| compound | case | functional | remark | magnitude of the in-plane cation off-centering relative to the anions at the slab center [Å] | out-of-plane polar displacement of cations relative to anions at the film centre (magnitude) [Å] |
|---|---|---|---|---|---|
| t-HfO2 (110) slab in vacuum (P42/nmc, 8 cation layers) | indexed on a 3.6 × 3.6 × 5.2 Å cell, bare | r²SCAN+rVV10 | not checked against measurements; it may have no barrier to the lower form; only metastable | 0.027 | 0.000 |
| t-ZrO2 (110) slab in vacuum (P42/nmc, 6 cation layers) | indexed on a 3.6 × 3.6 × 5.2 Å cell, with 2 × (O replaced by 2 F) on each face per 26 Å² cell | r²SCAN+rVV10 | not checked against measurements; it may have no barrier to the lower form; only metastable | 0.035 | 0.002 |
| t-Hf0.5Zr0.5O2 (101) slab in vacuum (P42/nmc, 5 cation layers) | indexed on a 3.6 × 3.6 × 5.2 Å cell, Hf and Zr in alternate planes, with 4 × (O replaced by NH) on each face per 45 Å² cell | r²SCAN+rVV10 | not checked against measurements | 0.036 | 0.002 |
| freestanding corundum-type Ga2O3 (α phase, R-3c) nanosheet with (11-20) faces and a thickness of 4 cation layers | indexed on a 5.0 × 5.0 × 13.4 Å cell, bare | r²SCAN+rVV10 | not checked against measurements; it may have no barrier to the lower form; only metastable | 0.102 | 0.004 |